Calculated properties

* La3CuO6 (P2/m), (110) face, 12.6 Å film: LDA electron affinity 4.80 eV
* KNa2P (Fm-3m), (110) surface, 12.7 Å film: SCAN+rVV10 electron affinity 2.44 eV
* MgMnF4 (C2/c), (001) face, 5.5 Å film: vdW-DF2 electron affinity 4.07 eV
* rubidium hexafluoridobromate(V) (R-3m), (11-20) face, 7.8 Å film: r²SCAN electron affinity 4.45 eV
* TiVO4 (Pmc21), (010) face, 8.7 Å film: r²SCAN electron affinity 5.34 eV
* In4P3As (P3m1), (11-20) surface, 4.2 Å film: PBEsol+D3(BJ) electron affinity 3.48 eV
* KIrS2 (R-3m), (11-20) face, 9.3 Å film: mBEEF electron affinity 3.15 eV
* Sr2AsCl (R-3m), (11-20) surface, 6.7 Å film: HSE electron affinity 2.67 eV
* Ga2AlN2P (Imm2), (100) surface, 10.2 Å film: r²SCAN+SOC electron affinity 3.60 eV
* K2TlBr3 (Immm), (001) face, 20.9 Å film: GGA-PBEsol electron affinity 1.43 eV
* Ag3PSe4 (Pmn21), (100) face, 11.8 Å film: rVV10 electron affinity 4.48 eV
* MgBi2O4 (C2/m), (010) face, 8.4 Å film: HSEsol electron affinity 2.76 eV
* RbCuTe3 (C2/c), (001) face, 7.7 Å film: vdW-DF3-opt2 electron affinity 4.59 eV
* Cr2TeO6 (P42/mnm), (001) surface, 4.6 Å film: r²SCAN electron affinity 3.83 eV
* Cu2CdGeS3Te (Cm), (010) face, 11.9 Å film: HISS+SOC electron affinity 4.10 eV
* InCu3O2 (Cmce), (010) face, 11.0 Å film: r²SCAN+rVV10 electron affinity 4.29 eV
* In4Ga2Te3Se3 (Cm), freestanding sheet, 1 layer: LDA (remark: doubtful) electron affinity 4.28 eV
* Hf2ZrS4Se2, niobium substituting for zirconium in a sheet, 1 in 4: r²SCAN electron affinity 5.34 eV
* Ca2HfPbO6 (P21/c), (010) face, 11.6 Å film: HISS electron affinity 3.66 eV
* Cd5S4Te (I-4m2), (100) face, 4.2 Å film: HSE12 electron affinity 3.30 eV
* CaMgP2Se6 (R3), freestanding sheet, 4 layers: HSE06+D3 electron affinity 3.71 eV
* KPbF2Br (Cmcm), (100) face, 8.9 Å film: HISS electron affinity 1.89 eV
* bismuth orthoniobate (I41/a), (101) face, 9.6 Å film: HSE12 electron affinity 2.20 eV
* Ca2SnTe3 (P-3m1), (11-20) face, 6.7 Å film: HSE electron affinity 3.55 eV